Simulation summary

According to r2SCAN, SrMg2Ge (space group Cmcm) has a formation energy of -0.42 eV per atom.

According to r2SCAN, TaCoRu2 (space group Fm-3m) has a formation energy of -0.12 eV per atom.

According to r2SCAN, LiCaFeN2 (space group P3m1) has a formation energy of -0.65 eV per atom.

At the r2SCAN+rVV10 level, HfP2Se6 (space group C2) shows a formation energy of -0.58 eV per atom.

At the r2SCAN level, Ni3Mo8N12 (space group C2/m) shows a formation energy of -0.40 eV per atom.

At the r2SCAN level, LuZn11 (space group Pm-3m) shows a formation energy of -0.20 eV per atom.

At the r2SCAN+U level, CuSiO3 (space group P21/c) shows a formation energy of -2.15 eV per atom.

At the r2SCAN level, Sr3Tm2Si5 (space group P21/m) shows a formation energy of -0.65 eV per atom.